{"compound": "Cd3In2S6", "space_group": "P3m1", "method": "r²SCAN+rVV10", "formation energy [eV/atom]": -0.72}
{"compound": "Ag2CdSnSe2S2", "space_group": "C2", "system": "hydrogen in an interstitial position", "method": "a hydrogen-like model (on r²SCAN+rVV10's band mass)", "remark": "a hydrogen-like estimate", "defect's donor level by HSE06, below the conduction-band bottom [eV]": 0.01, "defect's deepest level by HSE06, from the nearer band edge [eV]": 0.01}
{"compound": "β-pyrochlore CsOs2O6", "method": "r²SCAN+rVV10", "volume [Å³/atom]": 14.4}
{"compound": "YRu2CP", "space_group": "Cmcm", "method": "r²SCAN+rVV10", "density [g/cm³]": 7.68, "energy above competing phases [meV/atom]": -35, "cohesive energy [eV/atom]": 6.59, "states at Fermi level [per eV per atom]": 0.30}
{"compound": "Ta44VB90", "space_group": "C2/m", "method": "DFT (r2SCAN)", "remark": "the magnetic order is undecided", "magnetic moment [μB/atom]": 0.01}
{"compound": "Sc2Ti2N3", "space_group": "C2/m", "system": "(31-1) surface", "method": "DFT (r2SCAN)", "adsorption energy of H by r2SCAN [eV]": -0.989}
{"compound": "TlGa31O48", "space_group": "P1", "method": "r²SCANh", "volume [Å³/atom]": 9.4}
{"compound": "ordered In0.2Ga0.8Sb", "space_group": "R3m", "system": "chromium-for-indium substitution", "method": "the study of a defect (r²SCAN+rVV10, against HSE06's band edges)", "defect's formation energy in mid-gap, under the growth that favours it [eV]": 0.99}
{"compound": "Rh3Si7", "space_group": "Im-3m", "method": "DFT (r2SCAN)", "formation energy [eV/atom]": -0.40}
{"compound": "Ti6AlSb", "space_group": "Pm-3", "system": "(211) surface plane", "method": "DFT (r2SCAN)", "surface energy [J/m2]": 1.74}
{"compound": "D88 Ti5Si3", "method": "r²SCAN+rVV10", "elongation of the equilibrium shape": 1, "flatness of the equilibrium shape": 1.14, "share of the equilibrium shape on its main form of face [%]": 31, "mean surface energy of the equilibrium shape [J/m²]": 2.496, "formation energy of a 5 nm particle [eV per atom]": -0.524, "sphericity of the equilibrium shape": 0.97}
{"compound": "RbBa2As5", "space_group": "Cmc21", "method": "r²SCAN+rVV10", "shear modulus [GPa]": 17, "Young's modulus [GPa]": 44}
{"compound": "PbMg15W8O40", "space_group": "Cm", "method": "r²SCANh", "calculated band gap [eV]": 2.67}
{"compound": "RuAuBe2", "space_group": "P4/mmm", "method": "DFT (r2SCAN)", "formation energy [eV/atom]": -0.25}
{"compound": "Sc3Ge2", "space_group": "P4/mbm", "system": "silicon in an interstitial position", "method": "DFT (r2SCAN)", "remark": "with a doubt in its output", "binding energy of one added Si atom [eV]": -0.69}
{"compound": "YCoNi", "space_group": "Imma", "system": "(011) surface plane", "method": "DFT (r2SCAN)", "adsorption energy of CH3 by r2SCAN [eV]": -0.22}